Calculated properties

uncharged aqueous species [Zn(C5H7O2)2(H2O)2], octahedral, singlet, ligand bound by 4 carbonyl O; ligand, in any protonation state: acetylacetonate | ωB97M-V/SMD//B3LYP-D4 with no outer waters | IAO net charge q(Zn) 1.55 e | mean intrinsic atomic orbital charge per acetylacetonate ligand -0.82 e | IAO group charge averaged over the water ligands 0.05 e | IAO charge on the most positive H 0.426 e